Calculated properties

ωB97M-V//ωB97X-D3(BJ) predicts that the gas-phase dissociative electron attachment e⁻ + SiF(OEt) → SiF⁻ + OEt (remark: not checked against measurements; a structure keeps a stray imaginary mode) has a thermochemical threshold E_th(0 K) of 4.23 eV.